MnP-type palladium monosilicide in Pnma, Al-on-Si substitution (AlSi), 1-in-16 replacement by PET-OMAD-S (machine-learned potential) → substitution energy E_sub -0.55 eV
SnSiGe2 in P3m1, Al substituting for Sn, 1 in 9 by PET-OMAD-S (machine-learned potential) → substitution energy E_sub 0.11 eV
WVS4 in P-6m2, Sb substituting for W, 1 in 4 by vdW-DF-C09 (remark: doubtful: it includes the strain energy of another functional's geometry) → substitution energy E_sub 5.72 eV
trigonal LaAl2Ge2 in P-3m1, Ba-on-La substitution (BaLa), 1-in-6 replacement by PET-OMat-S (machine-learned potential) → substitution energy E_sub 0.82 eV
trigonal YScAlN3 in P3m1, C-on-N substitution (CN) (next to 3 Sc and 3 Y), 1-in-12 replacement by PW91 (remark: doubtful: it includes the strain energy of another functional's geometry) → substitution energy E_sub 3.89 eV
rhombohedral ZnNi3O4 in R-3m, Ga-on-Ni substitution (GaNi), 1-in-12 replacement by PBE (remark: doubtful: it includes the strain energy of another functional's geometry) → substitution energy E_sub -1.14 eV
GaAlP2 in Pmc21, Ge substituting for P (site 1 of 2), 1 in 16 by PBEsol+D3 (remark: doubtful: it includes the strain energy of another functional's geometry) → substitution energy E_sub 2.03 eV
orthorhombic MgGeP2 (magnesium germanium diphosphide) in Pna21, Al-on-Ge substitution (AlGe), 1-in-8 replacement by PW91 (remark: doubtful: it includes the strain energy of another functional's geometry) → substitution energy E_sub -0.24 eV